Computed values

C6H4FNO2 (space group P-1), at 1.5 GPa by rVV10 → harmonic mean of the directional hole effective masses 3.503 m0
Fe5Ge3 (space group I4/mcm) by GGA-PBEsol → mean atomic volume 12.0 Å^3/atom
MnAlGe (space group Pmmn), ↑↑ spin arrangement by HSE06 hybrid DFT → DOS near EF (about ±0.4 eV) 0.321 states/eV per atom, spin polarization P close to the Fermi level -30.83 %, largest local spin magnetic moment μ_spin 3.269 μ_B [experiment: MnAlGe (Cu2Sb type, P4/nmm): ordered moment 1.7 μB (for Mn, M(I) site)]
LiNbO3-type ZnPbO3 by r2SCAN meta-GGA → mean atomic volume 12.3 Å^3/atom